Simulation summary

compound	symmetry	case	functional	remark	result
Hg6SSe5	R3	-	r2SCAN+D3(BJ)	-	formation energy -0.24 eV per atom
MoS2	-	sheet	GGA-PBE	-	calculated smallest direct gap 1.838 eV
TiSnTeSSe2	-	sheet, +0.5% biaxial strain in its plane	HSE	doubtful: the step to a band edge, which was taken from another method's bands, may not hold here	calculated band gap 0.32 eV
ordered Cd0.5Zn0.5SnO3	R3	(10-10) in-plane biaxial strain of -2.25%, no out-of-plane cell relaxation	GGA-PBEsol	-	mean distance to the nearest neighbour 2.035 Å; shortest distance from Cd to its first shell of neighbours 2.161 Å; longest distance from Cd to its first shell of neighbours 2.452 Å
Li5CrGe2O8	C2	-	PBE+U	-	volume 11.6 Å³ per atom
InGaO3	R3m	-	vdW-DF-C09	doubtful: it includes the strain energy of another functional's geometry	formation energy -1.42 eV per atom
As	-	sheet, uniaxial strain εyy = +3%, y in-plane and ⊥ shortest lattice vector	HSE	-	ionization potential 4.50 eV
TiNb2N3	P-3m1	-	PET-OMat-S (machine-learned potential)	-	shear modulus (Hill average) 102.5 GPa; Young's modulus (Hill average) 272.9 GPa; elastic constant C11 402.6 GPa; elastic constant C12 164.8 GPa; elastic constant C13 235.1 GPa; elastic constant C33 352.7 GPa
K5SnAs3	P21/c	ε_biax = -0.5% in the (001) plane	HSE06@PBE	-	calculated band gap 1.26 eV
FeAg	R-3m	-	MACE-MPA-0 (machine-learned potential)	-	volume 15.1 Å³ per atom
ordered In0.25Ga0.75Se	P3m1	-	PET-MAD-S 1.6+D3(BJ) (machine-learned potential)	-	elastic constant C44 9.20 GPa; Poisson's ratio (Hill average) 0.257
In3Al2GaN6	P31m	-	HSE06@PBE	-	calculated smallest direct gap 1.862 eV